Calculated properties

| Crystal | Symmetry | Functional | Result |
|---|---|---|---|
| C30H28N4 | P-1 | r2SCAN+rVV10 | distance to the convex hull 174 meV/atom; E_coh 5.10 eV atom⁻¹; D_calc 1.31 g/cm3 |
| TmTe₃ | Cmcm, #63 | r2SCAN+rVV10 | Im ε_inter at ħω = 0.5 eV 24; Im ε_inter at ħω = 0.75 eV 32; Im ε_inter at ħω = 1 eV 16; Im ε_inter at ħω = 1.25 eV 7.3; Im ε_inter at ħω = 1.5 eV 4.4; Im ε_inter at ħω = 2 eV 2.2 |
| Mg₆GaSn₂ | Immm, #71 | DFT-r2SCAN | elastic stiffness C11 87.4 GPa; elastic stiffness C12 29.2 GPa; elastic stiffness C13 19.9 GPa; elastic stiffness C22 81.2 GPa; elastic stiffness C23 28.2 GPa; elastic stiffness C33 87.7 GPa |
| Hf₂RhGa₂ | P4/mbm, #127 | DFT-r2SCAN | ⟨q_Bader⟩(Hf) 1.50 e; ⟨q_Bader⟩(Rh) -1.23 e; ⟨q_Bader⟩(Ga) -0.89 e |
| ScZrNiIr | F4̄3m, #216 | DFT-r2SCAN | reflectivity (450 nm) 36 %; reflectivity (550 nm) 38 %; reflectivity (633 nm) 46 %; reflectivity (650 nm) 49 % |
| Ba2Au4Zn3Al | P-4m2 | DFT-r2SCAN | Fermi-level density of states g(EF) in the presence of SOC 0.44 per eV per atom |
| Cu3SnBr2F6 | C2/m | DFT-r2SCAN | theoretical Eg (insulating spin channel) 2.08 eV |
| U2Co21B6 | Fm-3m | DFT-r2SCAN | L* 81; redness (a*) 2; yellowness (b*) 4; chroma C* 4 |